{"formula": "strontium promethium aluminum oxide (SrPmAl3O7)", "sg": "Cmm2, orthorhombic", "xc": "hybrid DFT (HSE06)", "remark": "4f levels left out", "calculated minimum vertical gap between the valence and conduction bands [eV]": 6.21}
{"formula": "Cm(NO3)(SO4)·3H2O", "sg": "P21/m", "xc": "r2SCAN+rVV10", "mean Bader basin volume V_Bader of N [Å3]": 5.6, "mean Bader basin volume V_Bader of H [Å3]": 1.8, "mean atomic basin volume of curium from Bader analysis [Å3]": 16.1, "mean Bader basin volume V_Bader of S [Å3]": 3.5, "mean Bader basin volume V_Bader of O [Å3]": 15.1}
{"formula": "Ta2VSe2S4", "sg": "R3m, rhombohedral", "xc": "r2SCAN+rVV10", "net magnetization [μB/atom]": 0.26}
{"formula": "VCoB", "sg": "Cmcm", "xc": "DFT (r2SCAN)", "ε″ (interband, 3 eV)": 21, "ε″ (interband, 5 eV)": 9.5}